## spinel iron indium sulfide
GGA-PBEsol results
elastic tensor component C44: 39.02 GPa
max. atomic spin moment ms: 3.055 μB
VRH Poisson's ratio: 0.320
speed of sound (longitudinal, polycrystalline): 5.102 km s⁻¹
polycrystalline transverse sound velocity: 2.627 km s⁻¹
Debye temperature ΘD from the average sound velocity: 319.2 K

## InAlGaScO6 in R3, uniaxial strain ε = -1.5% along [0001]
LDA results
remark: without LO-TO splitting
top zone-centre optical mode: 689 cm^-1

## Ge4C in I-4m2
GGA-PBEsol results
frequency of the lowest Γ-point optical mode (negative values denote imaginary frequencies): 57.74 cm^-1

## Al3Ga2Sb5 in Cm, ε_biax = -1.5% in the (001) plane
GGA-PBE results
d_max from Sb to its first coordination shell: 2.692 Å
εzz (z normal to the (001) plane): 1.125 %